Computed values

Q: What does HISS give for a (010) thin film of Ba1 Ga2 Si2 Sr2 (about 12 Å thick (on the ordered crystal's own axes), with Na for the outermost Ba)?
A: The DOS within ~0.2 eV of E_F is 0.246 states/eV per atom.

Q: What does HISS give for the (001) surface of Pd6Al5 (Immm) (6.4 Å film) (remark: doubtful)?
A: The DOS within ~0.2 eV of E_F is 0.317 states/eV per atom.